Formula	Symmetry	Functional	Result
perovskite BaZrS3	Pnma	r2SCAN+rVV10	frequency of the lowest-lying optical mode 54 cm⁻¹; highest Γ-point phonon frequency including LO–TO splitting 429 cm⁻¹
AlSnAsO₆	P312	r2SCAN meta-GGA	magnetic moment 0.00 Bohr magnetons per atom